Computed values

Task: estimate the PBEsol+DMFT result for a film with its surfaces parallel to the (001) planes of intermetallic Fe3Co4 (~10 Å slab cut parallel to {100} of the cubic parent structure, with Ni occupying the outermost Co sites).
Answer: largest paramagnetic-state d-shell local moment at long times 2.388 μB and largest instantaneous d-shell moment m_inst 2.653 μB

Q: What does PBEsol+DMFT give for the MnP-type vanadium monosulfide (110) surface (5.5 Å thick layer)?
A: The largest paramagnetic-state d-shell local moment at long times is 2.254 μB and the largest instantaneous d-shell moment m_inst is 2.736 μB.

Task: estimate the PBEsol+DMFT result for 1T-NbSe2 (P-3m1).
Answer: largest paramagnetic-state d-shell local moment at long times 0.171 μB and largest instantaneous d-shell moment m_inst 1.708 μB

Task: estimate the PBEsol+DMFT result for a neutral Au vacancy in ZrCo4Au (F-43m) (24-atom cell).
Answer: largest paramagnetic-state d-shell local moment at long times 0.706 μB and largest instantaneous d-shell moment m_inst 1.564 μB

Q: What does PBEsol+DMFT give for Hf substituting for Ti in TiTaCr4 (F-43m) (1 in 4)?
A: The largest paramagnetic-state d-shell local moment at long times is 0.187 μB and the largest instantaneous d-shell moment m_inst is 1.979 μB.

Task: estimate the PBEsol+DMFT result for a (101) film of VCr4Al (about 8 Å thick).
Answer: largest paramagnetic-state d-shell local moment at long times 0.742 μB, largest instantaneous d-shell moment m_inst 2.214 μB and quasiparticle mass enhancement 1/Z 1.378

Q: What does PBEsol+DMFT give for neutral Mn_I in Mn2GeI6 (No. 162) (supercell size: 27 atoms) (remark: not the ground state)?
A: The largest paramagnetic-state d-shell local moment at long times is 4.865 μB and the largest instantaneous d-shell moment m_inst is 4.878 μB.

Q: What does PBEsol+DMFT give for Zn substituting for Ni (12-fold site) in Ni7As2Te (I4/mmm) (7.14% Zn)?
A: The largest paramagnetic-state d-shell local moment at long times is 0.101 μB and the largest instantaneous d-shell moment m_inst is 0.990 μB.

Q: What does PBEsol+DMFT give for neutral V_O (site 2 of 3) in Mn3TeO8 (No. 12) (supercell size: 36 atoms) (remark: not the ground state)?
A: The largest paramagnetic-state d-shell local moment at long times is 3.898 μB and the largest instantaneous d-shell moment m_inst is 3.986 μB.

Task: estimate the PBEsol+DMFT result for the PbSb2O6-type manganese antimonate (11-20) surface (7.8 Å thick layer).
Answer: largest paramagnetic-state d-shell local moment at long times 4.860 μB and largest instantaneous d-shell moment m_inst 4.874 μB

Task: estimate the PBEsol+DMFT result for the (100) facet of hafnium zirconium cobalt silicide (HfZrCoSi2) (No. 119) (3.8 Å thick layer).
Answer: largest paramagnetic-state d-shell local moment at long times 0.212 μB, largest instantaneous d-shell moment m_inst 1.450 μB and quasiparticle mass enhancement 1/Z 1.120

Q: What does PBEsol+DMFT give for chromium nickel sulfide (CrNi3S4) (No. 215)?
A: The largest paramagnetic-state d-shell local moment at long times is 0.203 μB and the largest instantaneous d-shell moment m_inst is 1.913 μB.

Q: What does PBEsol+DMFT give for intermetallic Ti4VIr3 (No. 139)?
A: The largest paramagnetic-state d-shell local moment at long times is 0.334 μB, the largest instantaneous d-shell moment m_inst is 1.865 μB and the quasiparticle mass enhancement 1/Z is 1.192.

Q: What does PBEsol+DMFT give for intermetallic MgZrNi (No. 189)?
A: The largest paramagnetic-state d-shell local moment at long times is 0.045 μB, the largest instantaneous d-shell moment m_inst is 1.032 μB and the quasiparticle mass enhancement 1/Z is 1.064.

Task: estimate the PBEsol+DMFT result for Fe_Mg in Mg2C3 (magnesium sesquicarbide) (No. 58) (1/16 substitution).
Answer: largest paramagnetic-state d-shell local moment at long times 3.711 μB and largest instantaneous d-shell moment m_inst 3.771 μB

Q: What does PBEsol+DMFT give for Fe_Ti in ordered Zr0.5Ti0.5Se0.5Te1.5 (No. 6) (25% Fe doping)?
A: The largest paramagnetic-state d-shell local moment at long times is 2.387 μB and the largest instantaneous d-shell moment m_inst is 2.646 μB.

Task: estimate the PBEsol+DMFT result for MnSe (manganese selenide) (No. 129).
Answer: largest paramagnetic-state d-shell local moment at long times 4.744 μB and largest instantaneous d-shell moment m_inst 4.771 μB

Q: What does PBEsol+DMFT give for intermetallic Ba2PdAg3Ga4 (No. 115)?
A: The largest paramagnetic-state d-shell local moment at long times is 0.014 μB, the largest instantaneous d-shell moment m_inst is 0.659 μB and the quasiparticle mass enhancement 1/Z is 1.001.

Task: estimate the PBEsol+DMFT result for a neutral Ca vacancy in CaMo2O4 (Cmcm) (42-atom cell).
Answer: largest paramagnetic-state d-shell local moment at long times 0.844 μB and largest instantaneous d-shell moment m_inst 1.862 μB

Task: estimate the PBEsol+DMFT result for intermetallic Fe4CoPd2Ni (No. 123).
Answer: largest paramagnetic-state d-shell local moment at long times 2.358 μB and largest instantaneous d-shell moment m_inst 2.662 μB

Task: estimate the PBEsol+DMFT result for neutral v_Ge in A15 V3Ge (No. 223) (supercell size: 32 atoms).
Answer: largest paramagnetic-state d-shell local moment at long times 0.413 μB and largest instantaneous d-shell moment m_inst 1.923 μB

Q: What does PBEsol+DMFT give for intermetallic Co4Pd (No. 166)?
A: The largest paramagnetic-state d-shell local moment at long times is 1.200 μB, the largest instantaneous d-shell moment m_inst is 1.754 μB and the quasiparticle mass enhancement 1/Z is 2.879.

Q: What does PBEsol+DMFT give for Ni_Mn in Cu3Au-type Pt3Mn (1/8 substitution)?
A: The largest paramagnetic-state d-shell local moment at long times is 3.892 μB and the largest instantaneous d-shell moment m_inst is 4.006 μB.

Q: What does PBEsol+DMFT give for Cd_Pd (next to 4 Cr and 8 Pd) in intermetallic VCrPd6 (No. 123) (1/24 substitution)?
A: The largest paramagnetic-state d-shell local moment at long times is 4.204 μB and the largest instantaneous d-shell moment m_inst is 4.312 μB.